## C₁₀H₁₀Cl₂CdN₆O₂ in No. 2, under 3 GPa pressure
rVV10 results
remark: without LO-TO splitting
highest zone-center phonon: 3395 cm-1

## MgAu₂CoC in No. 123
SevenNet-l3i5 (machine-learned potential) results
remark: without LO-TO splitting
highest zone-center phonon: 890 cm-1

## CuAl₄Sb₄Te in No. 8
PET-OMAD-S (machine-learned potential) results
remark: without LO-TO splitting
highest zone-center phonon: 323 cm-1

## ZnAlPSe in R3m
optPBE-vdW results
remark: without LO-TO splitting
highest zone-center phonon: 418 cm-1

## RuCu₂Al₃ in No. 164
PET-OMat-S (machine-learned potential) results
remark: without LO-TO splitting
highest zone-center phonon: 317 cm-1

## H₄MnBi₃NS₆ in No. 146
PET-OMat-S (machine-learned potential) results
remark: without LO-TO splitting
highest zone-center phonon: 3228 cm-1

## ordered Sc₀.₅In₀.₅N in No. 166
PET-MAD-S 1.6 (machine-learned potential) results
remark: without LO-TO splitting
highest zone-center phonon: 607 cm-1

## C₁₇Fe₅PtO₁₆ in No. 2
PET-OMat-S+D3(BJ) (machine-learned potential) results
remark: without LO-TO splitting
highest zone-center phonon: 2093 cm-1

## LiAcFeH₆ in No. 156
PET-OMat-S (machine-learned potential) results
remark: without LO-TO splitting
highest zone-center phonon: 1764 cm-1

## Sc₂CoGa in No. 123
LDA results
remark: without LO-TO splitting
highest zone-center phonon: 276 cm-1

## MgZr₂Mo in No. 123
SOGGA11 results
remark: doubtful: it relaxed to a cell whose proportions differ from the given one's by over 8%; without LO-TO splitting
highest zone-center phonon: 215 cm-1

## KMg3CdP3 in Pmm2
PET-OMat-S (machine-learned potential) results
remark: without LO-TO splitting
highest zone-center phonon: 345 cm-1

## Au4NiCd in P4/mmm
MACE-MPA-0 (machine-learned potential) results
remark: without LO-TO splitting
highest zone-center phonon: 163 cm-1

## TaW5Ti in Fmm2
EAM (force field) results
remark: without LO-TO splitting
highest zone-center phonon: 272 cm-1

## C₃HClTe₃ in No. 14
rVV10 results
remark: without LO-TO splitting
highest zone-center phonon: 3086 cm-1

## Co₂Ni₂PtAl₅ in No. 10
SevenNet-l3i5 (machine-learned potential) results
remark: without LO-TO splitting
highest zone-center phonon: 371 cm-1